a zero-bias MIM junction of FE HfO2(001) (Pca2_1) with W(110) on both sides (8 cation planes thick, bcc W strained to fit the film, abrupt single-domain model, polarization counted from cubic fluorite, with 1/2 O added and 1/2 H added for each outermost cation at its top interface, polarized away from the top interface) was studied in r2SCAN+rVV10 (remark: not checked against measurements), where its n-type Schottky barrier shift at the top interface with respect to the stoichiometric case equals 0.18 eV.

a zero-bias MIM junction of FE ZrO2(001) (Pca2_1) with W(110) on both sides (8 cation planes thick, bcc W strained to fit the film, abrupt single-domain model, polarization counted from cubic fluorite, with 1/2 O removed and 1/2 N added for each outermost cation at its top interface, polarized away from the top interface) was studied in PBEsol on r2SCAN+rVV10 geometries (remark: not checked against measurements), where its n-type Schottky barrier shift at the top interface with respect to the stoichiometric case equals -0.10 eV.